formula & system & functional & remark & removal energy at the easiest site found, with any ligands taken from the surface [eV] \\
\hline
Br-covered Cu(111) at a coverage of 6.1 Br atoms/nm², starting from the clean surface & removal of one surface atom as Cu(g), 0.66 nm² supercell & r2SCAN+rVV10 & not checked against measurements; an upper bound & 4.68 \\